{"formula": "cubic spinel Ge3N4", "case": "under uniaxial strain of +2% in the [110] direction", "xc": "HSE06", "calculated band gap [eV]": 2.86}